{"formula": "Sr2MgNi3Sn4", "sg": "P-4m2", "xc": "r2SCAN", "field gradient Vzz (Sr) [×10²¹ V/m²]": 2.65, "field gradient's asymmetry (Sr)": 0.28, "quadrupole coupling size (Sr) [MHz]": 19.5, "highest NQR line (Sr) [MHz]": 3.24, "field gradient Vzz (Mg) [×10²¹ V/m²]": -0.26, "field gradient's asymmetry (Mg)": 0.00}
{"formula": "SrMnPoO6", "sg": "P312", "xc": "r2SCAN", "field gradient Vzz (Sr) [×10²¹ V/m²]": -4.68, "field gradient's asymmetry (Sr)": 0.00, "quadrupole coupling size (Sr) [MHz]": 34.5, "highest NQR line (Sr) [MHz]": 5.75, "field gradient Vzz (Mn) [×10²¹ V/m²]": 0.34, "field gradient's asymmetry (Mn)": 0.20}
{"formula": "Zr4SbAsP2", "sg": "P-6m2", "xc": "r2SCAN", "field gradient Vzz (Sb) [×10²¹ V/m²]": -4.65, "field gradient's asymmetry (Sb)": 0.00, "quadrupole coupling size (Sb) [MHz]": 61.1, "highest NQR line (Sb) [MHz]": 18.3, "field gradient Vzz (As) [×10²¹ V/m²]": -1.51, "field gradient's asymmetry (As)": 0.00}
{"formula": "Ga2AlTe3", "sg": "C2/m", "xc": "r2SCAN+rVV10", "field gradient Vzz (Al) [×10²¹ V/m²]": -3.43, "field gradient's asymmetry (Al)": 0.07, "quadrupole coupling size (Al) [MHz]": 12.2, "highest NQR line (Al) [MHz]": 3.64}